r²SCAN gives YbNiPH (P4/nmm) a crystal density of 8.44 g/cm^3, an energy relative to the most stable decomposition products of -33 meV/atom, a crystal binding energy relative to isolated atoms of 4.07 eV atom⁻¹ and a DOS at the Fermi level of 0.71 per eV per atom.